DFT results

crystal, space group, case, functional, remark, energy of formation [eV/atom]
ordered In0.75Ga0.25Se0.5S0.5, "P3m1, trigonal", -, DFT-LDA, doubtful: it includes the strain energy of another functional's geometry, -0.57
ordered ZnS0.25Se0.25Te0.5, "P4mm, tetragonal", -, DFT-LDA, doubtful: it includes the strain energy of another functional's geometry, -0.25
lead hafnium nitride PbHfN2, "Ima2, orthorhombic", -, DFT (r2SCAN), -, -0.84
Al3AsSb2, "P3m1, trigonal", -, DFT (PBE), -, -0.24
antiperovskite Mn3GaC, -, -, DFT (r2SCAN), doubtful: it includes the strain energy of another functional's geometry, -0.02
In4N2SbAs, Pmm2, 2 + 2 superlattice, r2SCAN+D4, doubtful: it includes the strain energy of another functional's geometry, 0.05
strontium zinc molybdenum oxide Sr2ZnMoO6, "Fm-3m, cubic", -, DFT-LDA, -, -2.72
CsSnClIBr, "P4/mmm, tetragonal", superlattice with a 1 + 1 repeat, MS2, doubtful: it includes the strain energy of another functional's geometry, -1.30
PdGe, P63/mmc, -, DFT (r2SCAN), -, -0.33
Ba2AsPBr2, "Pc, monoclinic", superlattice with a 2 + 2 repeat, DFT (PBEsol), -, -1.01
TaAs2 (tantalum diarsenide), "C2/m, monoclinic", -, DFT-LDA, doubtful: it includes the strain energy of another functional's geometry, -0.51
ordered Hg0.5Zn0.5Te, "P3m1, trigonal", -, MACE-MPA-0 (machine-learned potential), -, -0.32
bismuth iron ruthenium oxide Bi2FeRuO6, "R3, rhombohedral", superlattice with a 2 + 2 repeat, DFT (PBEsol), doubtful, -1.14
ordered Ta0.5Nb0.5C, "P-6m2, hexagonal", -, MACE-MPA-0 (machine-learned potential), -, -0.23
2H delafossite copper gallium oxide, -, -, optB88-vdW, doubtful: it includes the strain energy of another functional's geometry, -1.54
MoTe2, -, sheet, MACE-MPA-0 (machine-learned potential), doubtful: it includes the strain energy of another functional's geometry, -0.31
ordered Hf0.5Zr0.5SeTe, "C2/m, monoclinic", superlattice with a 2 + 2 repeat, PBE+D3(BJ), -, -1.08
CoNi3Al4Si4, Cm, 2 + 2 superlattice, MACE-MPA-0 (machine-learned potential), -, -0.49
CdHg2STe2, "P3m1, trigonal", -, DFT (PBE), -, -0.29
Ta2Nb2CN2, "I-4m2, tetragonal", superlattice with a 1 + 1 repeat, DFT (PBE), doubtful: it includes the strain energy of another functional's geometry, -0.84
ordered Ga0.75Al0.25P0.5Sb0.5, "Cm, monoclinic", -, PW91, doubtful: it includes the strain energy of another functional's geometry, -0.24
SnPbSi4Ge6, Pmm2, 2 + 2 superlattice, DFT (PBEsol), -, 0.10
BaPtAl intermetallic, "P-6m2, hexagonal", -, DFT (r2SCAN), doubtful: it includes the strain energy of another functional's geometry, -0.78
IrNiPtCu3, P3m1, 1 + 1 superlattice, SevenNet-0 (machine-learned potential), -, 0.02
VWSi2C4, P3m1, 2 + 2 superlattice, vdW-DF-cx, doubtful: it includes the strain energy of another functional's geometry, 0.21
In6N2P2SbAs, "P3m1, trigonal", superlattice with a 2 + 2 repeat, PET-OMat-S (machine-learned potential), -, 0.08
manganese iron nickel germanide MnFeNi2Ge2, "P-3m1, trigonal", superlattice with a 1 + 1 repeat, DFT (PBE), -, -0.19
HfCrCN, "P3m1, trigonal", -, DFT (PBEsol), not the ground state, -0.46
ordered Cs0.5Rb0.5AuTe, "P2/m, monoclinic", superlattice with a 2 + 2 repeat, DFT (PBEsol), -, -0.63
hafnium tungsten oxide HfWO4, "P2_1, monoclinic", -, DFT-LDA, doubtful: it includes the strain energy of another functional's geometry, -2.91
Nb2AlC MAX phase, "P6_3/mmc, hexagonal", -, PET-OMat-S (machine-learned potential), -, -0.53
Pb2Si2CGe3, Pmm2, -, SCAN, -, 0.36